Calculated properties

| compound | case | method | remark | segregation energy from a substitutional site in bulk Al (negative if bound) (most stable site) [eV] |
|---|---|---|---|---|
| Si at the Al Σ3 (111)[11̄0] symmetric tilt GB (fcc) | one segregated atom for every 0.83 nm² of boundary | RPBE | the same calculation in r2SCAN missed its lab check | -0.02 |